Calculated properties

NiPdGe (space group P4/nmm, tetragonal) by HSEsol -> average DOS within approximately ±0.4 eV of the Fermi level 0.134 states/eV per atom
body-centered cubic Au, substitutional Na impurity (Na_Au), 1 in 32 by DFT (PBEsol) -> average DOS within approximately ±0.4 eV of the Fermi level 0.278 states/eV per atom
Sr4Ag6AlGaSn8 (space group I-42m) by DFT (r2SCAN) (remark: doubtful) -> average DOS within approximately ±0.4 eV of the Fermi level 0.254 states/eV per atom
ZnNi3La2Si4 (space group P-4m2, tetragonal), neutral Si vacancy (V_Si) (site 3 of 3), 30-atom cell by optB88-vdW -> average DOS within approximately ±0.4 eV of the Fermi level 0.512 states/eV per atom
infinite-layer CuCaO2, Ca-site Bi (Bi_Ca), 1 in 8 by r²SCAN+D3(BJ)-ATM+SOC -> average DOS within approximately ±0.4 eV of the Fermi level 0.161 states/eV per atom
TiCu2Ge (space group P4/mmm) by DFT (r2SCAN) -> average DOS within approximately ±0.4 eV of the Fermi level 0.547 states/eV per atom
Pd2ZrSb (space group P6_3/mmc, hexagonal), Sb-site As (As_Sb), 1 in 8 by r²SCAN+SOC -> average DOS within approximately ±0.4 eV of the Fermi level 0.518 states/eV per atom
AgAuPd6 (space group P4/mmm, tetragonal) by optB88-vdW -> average DOS within approximately ±0.4 eV of the Fermi level 1.178 states/eV per atom
Pt20IrRh15 (space group Cm, monoclinic) by r²SCAN-L -> average DOS within approximately ±0.4 eV of the Fermi level 1.582 states/eV per atom
Ni9MoTi2 (space group P4/mmm, tetragonal), neutral Ni on the Ti site (Ni_Ti), 48-atom cell by DFT (r2SCAN) -> average DOS within approximately ±0.4 eV of the Fermi level 0.929 states/eV per atom
Sc4CSeS2 (space group Cmmm) by WC -> average DOS within approximately ±0.4 eV of the Fermi level 0.340 states/eV per atom
Sc10In3Te3 (space group P-62m) by hybrid DFT (HSE06) -> average DOS within approximately ±0.4 eV of the Fermi level 0.586 states/eV per atom
D019 Ir3W, W-site As (As_W), 1 in 6 by DFT (PBEsol) -> average DOS within approximately ±0.4 eV of the Fermi level 0.553 states/eV per atom
Ti7WSn2C4P2 (space group P3m1), middle pair by DFT (r2SCAN) -> average DOS within approximately ±0.4 eV of the Fermi level 0.391 states/eV per atom, pair binding energy (negative = bound) 0.008 eV
NiAuSn6 (space group C2/m), Pb substituting for Sn (site 3 of 4), 1 in 24 by hybrid DFT (HSE06) (remark: doubtful) -> average DOS within approximately ±0.4 eV of the Fermi level 0.390 states/eV per atom
Ag2Pd7Ca3 (space group C2/m, monoclinic), neutral Ca vacancy (V_Ca) (16-fold site), 36-atom cell by r²SCAN+SOC -> average DOS within approximately ±0.4 eV of the Fermi level 0.452 states/eV per atom